Formula  Case  Functional  Remark  Vacuum level difference between the polar faces (positive minus negative) [eV]  Ionization energy shift with respect to the bare film (referenced to the bulk band edge, average of both faces) [eV]
free-standing (101) slab of polar orthorhombic (Pca21) HfO2 with 6 cation layers  polar c axis, 36 Å² surface cell with 3 H2O adsorbed per face and 1 H⁺ moved from the P+ face to the P− face  r2SCAN+rVV10  not checked against measurements; sensitive to the arrangement of H  -0.19  -1.25